{"compound": "antifluorite Mg2Ge", "method": "r²SCAN", "magnetization M [μ_B/atom]": 0.0}
{"compound": "Li2MnWO6", "space_group": "R3", "method": "r²SCAN", "E_f [eV atom⁻¹]": -2.3}
{"compound": "Ra2LaI2Br5", "space_group": "P2_1/m", "method": "r²SCAN+rVV10", "static dielectric constant ε0": 9}
{"compound": "Li2MgSbH", "space_group": "P4/mmm", "method": "HSE", "E_f [eV atom⁻¹]": -0.5}
{"compound": "Rb2PdF6", "space_group": "Fm-3m", "method": "r²SCAN", "E_f [eV atom⁻¹]": -2.3}
{"compound": "Cd2B5O9I·H2O", "space_group": "P1", "system": "gap: HSE06, wavelength: 532, thickness: 500", "method": "PBEsol with independent particles and HSE06's gap, where absorption reaches 1 per μm", "photon energy at which the absorption coefficient reaches 1 μm⁻¹ [eV]": 4.85}
{"compound": "RhHgCd", "space_group": "P4/mmm", "method": "r²SCAN", "average volume per atom [A^3/atom]": 21}
{"compound": "ThHg2", "space_group": "P6/mmm", "method": "r²SCAN", "E_f [eV atom⁻¹]": -0.3}
{"compound": "Hg3In2Se5I2", "space_group": "P1", "method": "r²SCAN+rVV10", "magnetization M [μ_B/atom]": 0.0}
{"compound": "Au2HfIn", "space_group": "Fm-3m", "method": "r²SCAN", "ρ(300 K) [μΩ-cm]": 19}
{"compound": "IrSbP", "space_group": "P2_1/c", "system": "element: Sb", "method": "r²SCAN, harmonic", "r2SCAN frequency of the lowest optical mode at Γ (negative values denote imaginary frequencies) [1/cm]": 101, "highest Γ-point phonon frequency without LO-TO splitting (r2SCAN) [1/cm]": 460, "r2SCAN frequency of the softest cell-doubling mode (imaginary shown as negative) [1/cm]": 63, "phonon ω_min (r2SCAN, negative if imaginary, else 0) [1/cm]": 0, "ω_max (r2SCAN) [1/cm]": 460, "average phonon frequency (r2SCAN) [1/cm]": 226}
{"compound": "Sb2AsS2", "space_group": "C2/m", "method": "HSE", "computed band gap [eV]": 0.7}